Computed values

We ran r2SCAN+rVV10 on the (11-20) facet of Ni2PtSi3 (space group R3m) (film 5.6 angstroms in thickness) (remark: doubtful: it includes the strain energy of another functional's geometry) and found that its surface formation energy is 1.85 J m-2. When the (110) facet of Fe5Sb4 (space group I4/m) (film 6.5 angstroms in thickness) is calculated with DFT (r2SCAN) (remark: doubtful: it includes the strain energy of another functional's geometry), the surface formation energy is 0.34 J m-2. We ran hybrid DFT (HSE06) on the (110) surface of Fe5PtPdNi3 (space group P4mm) (5.5 Å film) (remark: doubtful: it includes the strain energy of another functional's geometry) and found that its surface formation energy is 1.90 J m-2. When the (110) facet of GeNi5 (space group Cmme) (film 6.0 angstroms in thickness) is calculated with DFT-PBEsol, the surface formation energy is 1.98 J m-2. We ran DFT-PBEsol on the (100) facet of GeIrPd (space group P4/nmm) (film 3.8 angstroms in thickness) and found that its surface formation energy is 1.67 J m-2. We ran hybrid DFT (HSE06) on the (010) facet of Ta11W (space group Cmmm) (film 13.9 angstroms in thickness) (remark: doubtful: it includes the strain energy of another functional's geometry) and found that its surface formation energy is 2.65 J m-2. We ran WC on the (101) facet of As2CsRu2 (space group I4/mmm) (film 15.5 angstroms in thickness) (remark: doubtful: it includes the strain energy of another functional's geometry) and found that its surface formation energy is 1.14 J m-2. We ran hybrid DFT (HSE06) on the (100) surface of Hf5CN4 (space group C2/m) (13.9 Å film) (remark: doubtful: it includes the strain energy of another functional's geometry) and found that its surface formation energy is 2.58 J m-2. We ran HISS on the (010) facet of Ni2Si2Y3 (space group Immm) (film 10.1 angstroms in thickness) (remark: doubtful: it includes the strain energy of another functional's geometry) and found that its surface formation energy is 1.66 J m-2. We ran DFT-PBEsol on the (11-20) surface of MgHg2ZnS4 (space group R3m) (8.0 Å film) and found that its surface formation energy is 0.35 J m-2. We ran DFT (r2SCAN) on the (110) facet of AlFeMnV (space group F-43m) (film 8.0 angstroms in thickness) (remark: doubtful: the cells may be in different spin or electronic states, so their differences needn't come from the stated change) and found that its surface formation energy is 1.97 J m-2. We ran TM on the (111) facet of Pb3Yb (space group Pm-3m) (film 11.1 angstroms in thickness) (remark: doubtful: it includes the strain energy of another functional's geometry) and found that its surface formation energy is 0.63 J m-2. We ran HSE12s on the (100) facet of BPt2Rh (space group Pmmn) (film 4.2 angstroms in thickness) (remark: doubtful: it includes the strain energy of another functional's geometry) and found that its surface formation energy is 2.24 J m-2. We ran PBEsol+D3(BJ) on the (11-20) surface of InGaPSb (space group P3m1) (8.4 Å film) (remark: doubtful: it includes the strain energy of another functional's geometry) and found that its surface formation energy is 0.52 J m-2. We ran r2SCAN+SOC on the (11-20) surface of Zn2WMoN4 (space group P-6m2) (5.8 Å film) (remark: doubtful: it includes the strain energy of another functional's geometry) and found that its surface formation energy is 2.62 J m-2. When the (10-10) facet of Al6La2Pd (space group P-3m1) (film 21.0 angstroms in thickness) is calculated with r2SCAN+SOC (remark: doubtful: it includes the strain energy of another functional's geometry), the surface formation energy is 0.95 J m-2. We ran PBEsol+D3 on the (001) surface of CuI2Br (space group P21/m) (10.3 Å film) (remark: doubtful: it includes the strain energy of another functional's geometry) and found that its surface formation energy is 0.34 J m-2. We ran DFT (r2SCAN) on the (110) facet of Cu2MgS2Se2Si (space group Fmm2) (film 11.0 angstroms in thickness) and found that its surface formation energy is 0.71 J m-2. We ran r2SCAN+SOC on the (101) facet of Ag3Cu (space group P4/nmm) (film 8.4 angstroms in thickness) (remark: doubtful: it includes the strain energy of another functional's geometry) and found that its surface formation energy is 1.18 J m-2. When the (001) facet of IrRu (space group Pmma) (film 4.7 angstroms in thickness) is calculated with hybrid DFT (HSE06) (remark: doubtful: it includes the strain energy of another functional's geometry), the surface formation energy is 2.90 J m-2. When the (11-20) surface of InNiO3 (space group R3c) (5.2 Å film) is calculated with r2SCAN+rVV10 (remark: doubtful: it includes the strain energy of another functional's geometry), the surface formation energy is 1.37 J m-2. We ran PET-OMat-S (machine-learned potential) on the (010) surface of CsCl2 (space group C2/m) (11.8 Å film) and found that its surface formation energy is 0.20 J m-2. We ran SG4 on the (110) surface of ZrTaC (space group C2/m) (9.1 Å film) (remark: doubtful: it includes the strain energy of another functional's geometry) and found that its surface formation energy is 2.97 J m-2. When the (100) facet of PtRh4 (space group I4/m) (film 9.0 angstroms in thickness) is calculated with DFT (LDA) (remark: doubtful: it includes the strain energy of another functional's geometry), the surface formation energy is 3.00 J m-2.